Simulation summary

DFT (r2SCAN) predicts that NaReF6 (space group Fm-3m, cubic) has a net magnetization of 0.25 Bohr magnetons per atom. DFT (LDA) gives a neutral Sc vacancy in Sc4MoAl3 (space group I4/mmm) (32-atom cell) a density of states within about 0.4 eV of the Fermi energy of 0.789 states/eV per atom. hybrid DFT (HSE06) predicts that a (11-20) slab of NiAgCu4Al2 (space group R3m, rhombohedral) (8.3 Å film) (remark: doubtful: it includes the strain energy of another functional's geometry) has a γ_surf of 1.31 J/m^2. DFT (r2SCAN) gives K2AgNiBr6 (space group R-3, rhombohedral) a lowest zone-center optical phonon frequency (negative if imaginary) of 10.15 cm^-1. DFT (r2SCAN) gives a slab cut parallel to the (100) plane of SrAg2GaS4 (about 10 Å thick (on the ordered crystal's own axes), with O for the outermost S) a work function φ of 5.31 eV. DFT (PBEsol) predicts that MnCo4 (space group I4/m, tetragonal) (remark: doubtful) has a density of states within about 0.2 eV of the Fermi energy of 1.347 states/eV per atom, a spin polarization near the Fermi level of -28.66 % and a maximum site-projected spin moment of 1.821 μB. optB88-vdW predicts that Bi substituting for Sb in A15 V3Sb (space group Pm-3n, cubic) (1 in 8) has a density of states within about 0.4 eV of the Fermi energy of 0.874 states/eV per atom. DFT (PBEsol) gives Rh substituting for Co (16-fold site) in HfCo5 (space group F-43m, cubic) (1 in 20) a cell parameter a of 6.623 Å, a ⟨d⟩ from the doped site to its 16 NNs of 2.788 Å and a change in average atomic volume of 0.927 %. BEEF-vdW gives vanadium substituting for Hf in Al4Hf2NbC6 (space group R-3m, rhombohedral) (1 in 8) a density of states within about 0.4 eV of the Fermi energy of 0.199 states/eV per atom. SOGGA predicts that the (100) surface of Ti6MoCu (space group I4/mmm) (8.6 Å film) has a density of states within about 0.2 eV of the Fermi energy of 1.059 states/eV per atom. mBEEF predicts that Mn substituting for Ni in TiRuNiAl (space group F-43m) (1 in 8) has a density of states within about 0.4 eV of the Fermi energy of 0.537 states/eV per atom. hybrid DFT (HSE06) gives Cd substituting for Na in CsNaSe (space group P4/nmm) (1 in 8) a theoretical largest gap near EF of 2.306 eV and a theoretical electronic gap between occupied and empty levels of 0.000 eV.